Computed values

| compound | space group | system | method | remark | result |
|---|---|---|---|---|---|
| transition state of the gas-phase reaction Hf(N(CH3)2)3Cp + cyclo[OSiH2OSiH2] → Hf(OSiH2OSiH2N(CH3)2)(N(CH3)2)2Cp | - | singlet path, step 2 of 2; second reactant: a molecular model of a siloxane ring of two Si; surface modeled: silica | ωB97X-D3(BJ) | - | scissile Hf–N bond distance 2.32 angstrom; Hf-N MBO (bond broken on reaction) 0.42; scissile Si–O bond distance 1.96 angstrom; Si-O MBO (bond broken on reaction) 0.55; Hf–O separation for the bond created by the reaction 2.19 angstrom; Hf-O Mayer bond order (bond formed by the reaction) 0.43 |
| polar orthorhombic (Pca21) HfO2 with Be on 3.12% of the cation sites and compensating vacancies on 1.56% of the O sites | - | (001) film at -2% biaxial strain, one quasi-random Hf31BeO63 cell | LDA | not checked against measurements | calculated electronic band gap (counting any defect levels) 3.74 eV |
| Ge–O bond cleavage in GeF3-OSiH3 (a cluster model of SiGe oxide) by aqueous OH⁻ | - | extra explicit waters: 3, etchant: 1 M, mechanism: associative | r2SCAN-D4/SMD//B3LYP-D4 | this method missed its lab check; the change with temperature is unreliable; rough, as its top isn't a saddle | log10 of the pseudo-first-order Eyring rate constant per bond in s⁻¹ at 80 °C and 1 mol/L etchant 6.1 |
| reaction cyclo[CH2CH2CHCHCH]* → CpH* + H* on Si-terminated HfSi(210) (axes b < c < a) | - | - | RPBE//rev-vdW-DF2 | not checked against measurements | reaction energy for separately adsorbed reactants and products 0.26 eV |
| Si-C bond breaking by F⁻ in the water-solvated SiF3-CH3 cluster model of a low-dielectric-constant organosilicate | - | extra explicit waters: 4, etchant: 1 M, mechanism: associative | LC-ωPBE-D3(BJ)/SMD//B3LYP-D4 | this method missed its lab check; the change with temperature is unreliable | log10 of the pseudo-first-order Eyring rate constant per bond in s⁻¹ at 80 °C and 1 mol/L etchant -6.9 |
| gas-phase dissociative ionization e⁻ + BH2(tBu) → BH2 + tBu⁺ + 2 e⁻ | - | - | PBE0-D3(BJ)//ωB97X-D3(BJ) | not checked against measurements | 0 K thermochemical threshold energy 10.63 eV |
| aluminum nitride | - | iron dopant on an aluminum site, isotropic average, defect density 1e20 cm-3, +1 charge state, 4 unpaired spins, electron-phonon scattering not included | PBEsol (partly with r2SCAN force constants) + T-matrix and Boltzmann transport | the same calculation in r2SCAN missed its lab check on dopants that give free carriers; leaves out scattering by the defect's spin or reorientation; the force constants are rough; sensitive to a small gap between the defect's levels | lattice thermal conductivity at 300 K with defect scattering from the mass difference only 209 W/(m·K) |
| adsorbed MoOF on Mo(111) | - | - | RPBE//rev-vdW-DF2 | the same calculation in rev-vdW-DF2 missed its lab check | surface binding energy of the adsorbate, Eb (negative if bound) -5.28 eV; formation energy referenced to solid Mo and gas-phase HF, H2O and H2 -2.44 eV |
| rhodium metal | No. 225 | (2 1 1) face | optB88-vdW//rev-vdW-DF2 | not checked against measurements | E_surf 2.59 J m-2 |
| ligand redistribution AlCl3(g) + SiH(CH3)3(g) → AlHCl2(g) + SiCl(CH3)3(g) | - | - | CCSD(T)//ωB97X-D3(BJ) | not checked against measurements | ΔH‡ (298 K, singlet path, vs. separated reactants) 47.1 kJ/mol |
| adsorbed CHNC(CH3)NC on Ni(111) | - | - | RPBE//rev-vdW-DF2 | the same calculation in rev-vdW-DF2 missed its lab check | formation energy referenced to gas-phase CH4, NH3 and H2 7.07 eV |
| hydroxylated α-cristobalite SiO2(101) (4.9 OH/nm², single silanols) | - | etch step (*O)2Si(OH)2 + H2O(g) → (*O)Si(OH)3 + *OH (H2O breaking the Si-O back bond; once the site has reacted with 1 H2O), 1.63 nm² surface cell | RPBE//r2SCAN+rVV10 | r2SCAN+rVV10 missed its lab check on barriers; a higher saddle may lie on the way | activation energy from the adsorbed state 1.55 eV; ΔETS vs. isolated reactants 1.14 eV; backward activation energy Ea,b 0.89 eV |